When CoLa4Te2 [I4/mmm] is calculated with PET-OMat-S (machine-learned potential), the second-order elastic constant C44 is 6.59 GPa, the polycrystalline Poisson's ratio ν (Hill average) is 0.361, the polycrystalline longitudinal sound velocity is 3.033 km s⁻¹, the vt (polycrystal) is 1.414 km s⁻¹ and the ΘD (elastic) is 150.9 K.